First-principles data

formula & space group & case & theory & remark & hafnium-177 hyperfine interaction tensor eigenvalue closest to zero [MHz] & ¹⁷⁷Hf principal hyperfine coupling constant (middle by magnitude) [MHz] & hafnium-177 hyperfine interaction tensor eigenvalue farthest from zero [MHz] \\
\hline
monoclinic HfO2 & P21/c & Se on O's site, charge +1, spin 1/2, on the O site with 3 Hf at a mean 2.08 Å, about C1 symmetry, nucleus: Hf with 6 O at 2.04 to 2.19 Å and 1 Se at 2.49 Å, 2.49 Å from the atom with the most spin & HSE06 hybrid DFT & this charge is never the stable one; the isotropic part lacks core polarization & -12.9 & -13.2 & -15.0 \\
hafnium zirconate & Pc, #7 & ($\mathrm{H_{i}}$–$\mathrm{La_{Hf}}$) defect complex, polar orthorhombic phase, Hf and Zr in alternate (001) planes, charge -1, spin 1/2, about C1 symmetry, nucleus: Hf with 7 O at 2.07 to 2.20 Å, 3.39 Å from the atom with the most spin & HSE06 hybrid DFT & hardly checked against measurements for such a metal; this charge is never the stable one; the isotropic part lacks core polarization & -2.29 & -6.73 & -7.65 \\
aluminium nitride & - & $\mathrm{Hf_{Al}}$, charge -1, spin 1, about Cs symmetry, nucleus: Hf with 5 N at 2.06 to 2.80 Å, part of the defect and with the most spin & HSE06 hybrid DFT & hardly checked against measurements for such a metal; the ground state is unsure; the orbital term is left out, and may be large; the isotropic part lacks core polarization & 64.7 & 74.0 & 109 \\